Calculated properties

With r²SCAN, we obtain for CoMnN [P4/mmm] a net moment of 0.58 μB/atom.